With r2SCAN, we obtain for a Co substitutional on Sn in rock salt SeSn (dopant: Co, 6.25%) (remark: doubtful) a total spin magnetic moment of the cell of 3 μ_B. Calculations on an I substitutional on S in tetragonal BeCu2S4Si (I-42m) (1/20 substitution) with r2SCAN yield a total spin magnetic moment of the cell of 1 μ_B and a largest on-site spin moment of 0.254 μ_B. Calculations on a neutral Y monovacancy (site 1 of 2) in monoclinic AgNaSe4Y2 (P2/m) (supercell of 32 atoms) with PBEsol (remark: doubtful: the moment doesn't fit the electron count, so bands are partly filled on this k-mesh) yield a total spin magnetic moment of the cell of 0.601 μ_B and a largest on-site spin moment of 0.076 μ_B. With HSE06, we obtain for a neutral W antisite on the Se site (site 1 of 3) in orthorhombic Mo3Se6Te2W (Imm2) (supercell of 24 atoms) a total spin magnetic moment of the cell of 2 μ_B and a largest on-site spin moment of 1.424 μ_B. With DD-RSH-CAM, we obtain for Ge substituting for O (6-fold site) in hexagonal La2O3 (P-3m1) (1 in 18) a total spin magnetic moment of the cell of 2 μ_B. With PBEsol, we obtain for a Eu substitutional on La in delafossite CuLaO2 (1/8 substitution) a total spin magnetic moment of the cell of 6 μ_B and a largest on-site spin moment of 6.178 μ_B. With TM, we obtain for a Sb substitutional on S (5-fold site) in orthorhombic AgBaLaS3 (Cmcm) (1/18 substitution) a total spin magnetic moment of the cell of 1 μ_B and a largest on-site spin moment of 0.249 μ_B. Calculations on a neutral Y-on-Ta antisite in YTaO4 (Pmn21) (24-atom cell) with mBEEF yield a total spin magnetic moment of the cell of 2 μ_B and a largest on-site spin moment of 0.620 μ_B.